## SiF-covered Si-terminated NiSi2(111), cell cross-section 1.15 nm^2
rev-vdW-DF2 results
remark: not checked against measurements; the surface itself rearranges
E_f/adsorbate (mean) at 11.3 per nm², gas references HF, SiH4 and H2: -1.17 eV

## amorphous oxide of In and Zn in the atomic ratio 2:1, In atom (bonded to 6 O at 2.09 to 2.52 Å), defect-free, melt-quenched sample 1
r2SCAN with semicore states results
remark: such values missed their lab check, which had only other elements; a learned potential made the glass
¹¹⁵In NQCC (C_Q): 282 MHz

## monoclinic ZrO2(-111), hydroxylated (4.5 bridging OH per nm²), reaction O-H* + Ru(tmm)(CO)3 → O-Ru(CO)3(tmm·H)* (Ru(tmm)(CO)3 = tricarbonyl(trimethylenemethane)ruthenium) at a full inhibitor layer of 3-hexyne (bound by hexyne + H* → C6H11*; 3.0 per nm²), 1.33 nm² supercell, gas pressure 10 Pa
transition-state theory on rev-vdW-DF2//r2SCAN+rVV10 results
remark: not checked against measurements; a higher saddle may lie on the way; with estimated vibrations
Arrhenius parameter E_a for the rate constant from the adsorbed state at 250 °C: 3.54 eV
log10 of the forward rate constant from the adsorbed state (s⁻¹) at 250 °C: -20.9
base-10 logarithm of the reverse rate coefficient in s⁻¹ at 250 °C: 6.7
log10 of the one-way (forward) rate per site in s⁻¹ at 250 °C, with no reverse reaction: -31.9

## amorphous Si3N4 with surface densities of 4.3 NH2 and 4.3 NH per nm², Hf(NO3)4 adsorbed on a full inhibitor layer of acetic acid (bound by AcOH + NH2* → C2H3O2* + NH3; 4.3 per nm²), less one molecule per cell,, simulation cell cross-section 1.16 nm²
transition-state theory on ωB97M-V//r2SCAN+rVV10 results
remark: not checked against measurements; one patch of a glass that a learned potential made; the slab has a lower form; with estimated vibrations
k_B T² d ln k_des/dT for molecular desorption at 250 °C: 1.59 eV
log10 of the molecular desorption rate constant in s⁻¹ at 150 °C: 1.4
log10 of the molecular desorption rate constant in s⁻¹ at 250 °C: 5.1
log10 of the molecular desorption rate constant in s⁻¹ at 350 °C: 7.5

## (100)-oriented TiO2/HfO2 superlattice in the rutile structure, monoclinic Pc, 2:2 cation planes per period, zero-stress geometry, ideal rutile frame
LDA results
remark: the same calculation in PBEsol on the r2SCAN+rVV10 structure missed its lab check
optical dielectric constant along the a axis: 5.68
ε_∞ along b: 5.80
optical dielectric constant along the c axis: 6.19

## Ir2 supported on Si(100)-2×1 saturated with OH and H (one of each per dimer, all OH on the same side of the row), lowest-energy motif found, surface reactions not excluded
rev-vdW-DF2 results
remark: the same calculation in r2SCAN+rVV10 missed its lab check; an atom lies within the surface; it reacts with the surface, and a lower structure may well be missing
energy per atom to break the cluster up completely into isolated adatoms on the surface: 0.42 eV
formation energy per metal atom (reference: bulk metal): 1.12 eV
cohesive energy per atom of the adsorbed cluster, including its bonding to the surface, vs. free atoms (positive = bound): 6.59 eV

## monoclinic hafnium oxide, Ag atom occupying a Hf lattice site (Ag_Hf), spin-polarized, total moment 1 μB at charge state 0 and 0 μB at charge state -1
DD-r2SCAN results
remark: one charge is never the lowest (negative U); the host also self-traps holes; from an extrapolated curve; such barriers missed their lab check, and real ones can be far lower
height of the crossing point above the initial-state minimum in the configuration coordinate diagram, hole capture at q = -1: 0.02 eV

## In/La co-substituted wurtzite AlN with cation-site fractions of 8.33% In and 8.33% La, σ = 0, single SQS configuration, Al40In4La4N48
HSE results
c-axis longitudinal acoustic velocity with piezoelectric stiffening: 9.08 km/s